First-principles data

* triclinic ordered Cs0.5Na0.5HgF4 in P-1: r²SCAN electrons per atom (filled shells, Cs 5p) 6.0, band centre from the valence band top (filled shells, Cs 5p) -5.23 eV, electrons per atom (filled shells, Hg 5d) 9.5, band centre from the valence band top (filled shells, Hg 5d) -5.20 eV, electrons per atom (filled shells, F 2p) 5.6, band centre from the valence band top (filled shells, F 2p) -2.26 eV
* Ag7PbF12 in Cm: r²SCAN electrons per atom (filled shells, Ag 4d) 9.7, band centre from the Fermi level (filled shells, Ag 4d) -1.97 eV, electrons per atom (filled shells, Pb 6s) 1.9, band centre from the Fermi level (filled shells, Pb 6s) -5.96 eV, electrons per atom (filled shells, Pb 6p) 0.7, band centre from the Fermi level (filled shells, Pb 6p) -4.33 eV
* tetragonal Cs2CdPdCl6 in I4/mmm: r2SCAN+rVV10 electrons per atom (filled shells, Cs 5p) 6.0, band centre from the valence band top (filled shells, Cs 5p) -7.16 eV, electrons per atom (filled shells, Cd 4d) 10, band centre from the valence band top (filled shells, Cd 4d) -8.18 eV, electrons per atom (filled shells, Pd 4d) 8.8, band centre from the valence band top (filled shells, Pd 4d) -1.97 eV
* orthorhombic Pb3CrO6 in Cmc2_1: r2SCAN+rVV10 electrons per atom (filled shells, O 2p) 4.8, band centre from the valence band top (filled shells, O 2p) -3.12 eV
* monoclinic LiTl2SnBr6 in P2_1/c: r2SCAN+rVV10 electrons per atom (filled shells, Br 4p) 5.4, band centre from the valence band top (filled shells, Br 4p) -2.81 eV
* tetragonal Pt5TlP in P4/mmm: r²SCAN electrons per atom (filled shells, Pt 5d) 8.9, band centre from the Fermi level (filled shells, Pt 5d) -3.46 eV, electrons per atom (filled shells, Tl 6s) 1.3, band centre from the Fermi level (filled shells, Tl 6s) -7.65 eV, electrons per atom (filled shells, Tl 6p) 2.1, band centre from the Fermi level (filled shells, Tl 6p) -4.64 eV
* orthorhombic NaPbBi in Cmc2_1: r2SCAN+rVV10 electrons per atom (filled shells, Bi 6p) 3.5, band centre from the Fermi level (filled shells, Bi 6p) -2.31 eV
* hexagonal Cu6GaSn in P-6m2: r²SCAN electrons per atom (filled shells, Cu 3d) 9.8, band centre from the Fermi level (filled shells, Cu 3d) -3.34 eV, electrons per atom (filled shells, Ga 4s) 1.4, band centre from the Fermi level (filled shells, Ga 4s) -6.86 eV, electrons per atom (filled shells, Ga 4p) 2.8, band centre from the Fermi level (filled shells, Ga 4p) -3.75 eV
* cubic YCu3O4 in Pm-3n: r2SCAN+U electrons per atom (filled shells, Y 4d) 1.2, band centre from the Fermi level (filled shells, Y 4d) -5.26 eV, electrons per atom (filled shells, Cu 3d) 9.4, band centre from the Fermi level (filled shells, Cu 3d) -4.28 eV, electrons per atom (filled shells, O 2p) 5.1, band centre from the Fermi level (filled shells, O 2p) -4.76 eV
* rhombohedral Fe3Al in R-3m: r²SCAN electrons per atom (filled shells, Fe 3d) 6.8, band centre from the Fermi level (filled shells, Fe 3d) -2.60 eV, electrons per atom (filled shells, Al 3p) 2.7, band centre from the Fermi level (filled shells, Al 3p) -4.14 eV
* monoclinic ordered ZnSnAs1.5P0.5 in C2: r2SCAN+rVV10 electrons per atom (filled shells, Zn 3d) 10, band centre from the valence band top (filled shells, Zn 3d) -7.03 eV, electrons per atom (filled shells, Sn 5s) 1.3, band centre from the valence band top (filled shells, Sn 5s) -8.25 eV, electrons per atom (filled shells, Sn 5p) 2.2, electrons per atom (filled shells, As 4s) 1.7
* AgIn2Ga9 in P4/mmm: r²SCAN electrons per atom (filled shells, Ga 4s) 1.2, band centre from the Fermi level (filled shells, Ga 4s) -5.60 eV, electrons per atom (filled shells, Ga 4p) 1.9, band centre from the Fermi level (filled shells, Ga 4p) -4.06 eV
* monoclinic Rb3U2NpS6 in C2/m: r2SCAN+rVV10 electrons per atom (filled shells, Np 5f) 4.1, band centre from the Fermi level (filled shells, Np 5f) -1.35 eV, electrons per atom (filled shells, S 3p) 4.7, band centre from the Fermi level (filled shells, S 3p) -3.86 eV
* monoclinic ordered Rb1.5Na0.5ThS3 in C2/m: r2SCAN+rVV10 electrons per atom (filled shells, Rb 4p) 6.0, band centre from the valence band top (filled shells, Rb 4p) -9.69 eV, electrons per atom (filled shells, Th 6d) 2.2, electrons per atom (filled shells, Th 5f) 0.6, band centre from the valence band top (filled shells, Th 5f) -0.51 eV, electrons per atom (filled shells, S 3p) 4.9
* Mg2Zr3Ag2 in Cmmm: r²SCAN electrons per atom (filled shells, Zr 4d) 3.1, band centre from the Fermi level (filled shells, Zr 4d) -1.42 eV, electrons per atom (filled shells, Ag 4d) 9.8, band centre from the Fermi level (filled shells, Ag 4d) -5.46 eV
* triclinic C12H12BN8O4PbRe in P-1: r2SCAN+rVV10 electrons per atom (filled shells, N 2p) 3.6, band centre from the valence band top (filled shells, N 2p) -4.88 eV, electrons per atom (filled shells, H 1s) 0.7, band centre from the valence band top (filled shells, H 1s) -6.62 eV